Computed values

- Hf6MnVN2 in No. 38: DFT (PBEsol) heat of formation -0.75 eV per atom
- NbVO5 in No. 62: mBEEF (remark: doubtful: it includes the strain energy of another functional's geometry) heat of formation -2.77 eV per atom
- V2OF4 in No. 15: DFT-LDA (remark: doubtful: it includes the strain energy of another functional's geometry) heat of formation -2.83 eV per atom
- NbMoC2 in No. 189: OFR2 heat of formation -0.27 eV per atom
- BaSrMg2In6 in No. 21: DFT (PBEsol) heat of formation -0.38 eV per atom
- BaSn2O3 in No. 74: DFT-LDA (remark: doubtful: it includes the strain energy of another functional's geometry) heat of formation -2.03 eV per atom
- MgLa2Zn in No. 225: SCAN+rVV10 (remark: doubtful: it includes the strain energy of another functional's geometry) heat of formation -0.19 eV per atom
- BaNi2P3 in No. 14: PET-OMat-S (machine-learned potential) heat of formation -0.66 eV per atom
- BiSO in No. 139: MACE-MPA-0 (machine-learned potential) heat of formation -0.89 eV per atom
- Pb4SnS4Se in No. 44: PET-OMat-S (machine-learned potential) heat of formation -0.52 eV per atom
- Cd2SiGeP3As in No. 1: r2SCAN meta-GGA heat of formation -0.21 eV per atom
- Pt2AgIrCu4Al12 in Cm: SevenNet-l3i5 (machine-learned potential) heat of formation -0.49 eV per atom
- MoCo2 in P63/mmc: HSE06 hybrid DFT (remark: doubtful: it includes the strain energy of another functional's geometry) heat of formation 0.68 eV per atom
- BiPTe in No. 62: r2SCAN meta-GGA (remark: doubtful: it includes the strain energy of another functional's geometry) heat of formation 0.09 eV per atom
- Sr2FeNbO6 in No. 14: GAM (remark: not the ground state; doubtful: it includes the strain energy of another functional's geometry) heat of formation -2.18 eV per atom
- W3SeS4Te in Cm: r2SCAN+D3(BJ) heat of formation -0.76 eV per atom
- Sr2RhGa6 in No. 164: DFT (PBEsol) heat of formation -0.49 eV per atom
- Ge4C in No. 12: HSE06 hybrid DFT (remark: doubtful: it includes the strain energy of another functional's geometry) heat of formation 0.40 eV per atom
- V3Mo3Sb2 in R32: r2SCAN meta-GGA heat of formation -0.16 eV per atom
- Zr2TaS6 in No. 12, ultrathin sheet, 1 layer thick: vdW-DF-C09 (remark: doubtful: it includes the strain energy of another functional's geometry) heat of formation -1.51 eV per atom
- Ge8Se2TeS5 in Cm: DFT (PBEsol) heat of formation -0.23 eV per atom
- Cs2CdGeSO3 in No. 1: rSCAN (remark: doubtful: it includes the strain energy of another functional's geometry) heat of formation -1.54 eV per atom
- La2Ni2O5 in C2/c: r2SCAN meta-GGA heat of formation -2.54 eV per atom
- SrBiCuS2Se in Cmcm: DFT (PBEsol) heat of formation -0.90 eV per atom